AsCdPSn (Cc) by DFT (LDA) -> formation enthalpy -0.08 eV per atom
cobalt monoboride (Pnma), +3% biaxial strain in the (010) plane, other dimensions held by hybrid DFT (HSE06) -> frequency of the lowest Γ-point optical mode (negative values denote imaginary frequencies) 148.8 1/cm
C₅Mo₂W₂Zr (P3m1) by DFT (PBEsol) -> c33 838.5 GPa, c44 173.3 GPa, Poisson's ratio ν_H in the Hill approximation 0.250, longitudinal wave speed c_L in a polycrystal 7.413 km/s, transverse wave speed c_T in a polycrystalline solid 4.279 km/s, Θ_D (elastic) 642.0 K
B₂Co₂Mo (I4/mmm), on the lattice of NbCo2B2 by DFT (r2SCAN) -> ρλ along the c-axis 5.410 10⁻¹⁶ Ω m²